Calculated properties

Ba4La4Cu4O9(BO3)3 (space group Pmm2) | r2SCAN+U | Bader volume averaged over Ba sites: 23.7 Å3 | Bader volume averaged over La sites: 19.1 Å3 | Bader volume averaged over Cu sites: 10.6 Å3 | Bader volume averaged over B sites: 1.6 Å3 | Bader volume averaged over O sites: 14.2 Å3
TaCoAs (space group P-62m) | DFT (r2SCAN) | minimum Co–As interatomic distance: 2.33 angstrom | minimum Ta–As interatomic distance: 2.54 angstrom